Computed values

TmNiGe2 (space group Cmcm) | r2SCAN | imaginary part of the interband dielectric function at 3 eV: 14 | imaginary part of the interband dielectric function at 5 eV: 11
LiCeCuP2 (space group P3m1) | r2SCAN | effective mass of electrons in the (001) plane: 23 m0 | c-axis electron effective mass: 8.9 m0